Computed values

Task: estimate the HSE06 hybrid DFT result for C(N) in glassy Si2N2O (remark: this method missed its lab check in oxides; a learned potential made the glass).
Answer: standard deviation over sites of the vertical charge transition level above the VBM, charge +2 to +1 1.55 eV, standard deviation over sites of the vertical charge transition level above the VBM, charge 0 to -1 0.66 eV and standard deviation over sites of the vertical charge transition level above the VBM, charge -1 to 0 0.65 eV